Calculated properties

Task: estimate the r2SCAN result for Mg2GeSiN4 (I-42m, No. 121).
Answer: mean atomic volume 11 A^3/atom

Q: What does r2SCAN give for the (001) surface of ReNi (P4/mmm)?
A: The work function is 4.2 eV.